First-principles data

| Compound | Space group | System | Method | Remark | Result |
|---|---|---|---|---|---|
| TiMnO₄ | P2₁/c, No. 14 | (001) biaxial strain, ε = -1% | DFT-r2SCAN | - | orientationally averaged effective hole mass (harmonic average) 1.900 m_0; maximum site-projected spin moment 2.736 μB; strain energy 2.926 meV per atom; mean in-plane stress (negative in compression) -4.435 GPa |
| ScHfFeGe2 | C2/m | - | DFT-r2SCAN | - | volumetric mass density 8.534 g cm⁻³; average nearest-neighbor distance 2.479 Å; lattice constant a 9.940 Å; b-axis length 3.958 Å; lattice parameter c 9.582 Å; interaxial angle β in the conventional cell 118.8 degrees |
| Sr₂Ca₃Ir₂ | C2/m, No. 12 | - | DFT-PBEsol | - | volume per atom 28 Å³/atom |
| Co₂Pt₂Ni₃Al₇ | P4/mmm, No. 123 | (001) biaxial strain, ε = +2% | DFT-r2SCAN | doubtful: the cells may be in different spin or electronic states, so their differences needn't come from the stated change | magnetic moment 0.1 Bohr magnetons per atom |